According to DFT (r2SCAN), the AuHf4C2P(11-20) surface (space group P-6m2) (6.6 Å film) has a specific surface energy of 2.3 J/m². At the BEEF-vdW level, As at the Si position (As_Si) in MnV5Si2 (space group P-4m2) (1 in 8) (remark: doubtful: the average over energy may be far from the value at the Fermi level itself, and can even change the other way) shows an average DOS within approximately ±0.4 eV of the Fermi level of 0.781 states/eV per atom. At the HSE12s level, the hexagonal diamond Si(10-11) surface (4.4 Å film, hydrogen-capped) shows a conduction band minimum below the vacuum level of 3.1 eV. At the r2SCAN+rVV10 level, Bi at the Pb position (Bi_Pb) in PbFrF3 (space group R3c) (1 in 6) shows a total magnetic moment per cell of 1 Bohr magnetons and a maximum local spin moment of 0.494 Bohr magnetons.